Computed values

Formula	System	Theory	Remark	Result
Mn at the Σ5 (310)[001] symmetric tilt grain boundary in bcc Mo	substituting for Mo, 1.27 solute atoms per nm²	LDA + Landauer transport	the same calculation in r2SCAN missed its lab check on pure metals' clean boundaries; the functionals differ widely on the added resistance; what a magnetic solute adds depends strongly on the functional; the functionals differ on the solute's moment; may not be converged	spin-up RA product 1.40 fΩ m²; AR_↓ 1.26 fΩ m²
the reaction SiH4* → SiH3* + H* on Si-terminated C54-TiSi2(111) precovered with 7.3 Cl per nm²	1.36 nm² cell	rev-vdW-DF2	not checked against measurements; the surface itself rearranges; the layer rearranges into a lower form than its reference; an adsorbed state may be short-lived; the layer has a lower arrangement that the search missed; may include a further rebuilding of the surface	reaction energy at infinite separation of the adsorbed species -0.49 eV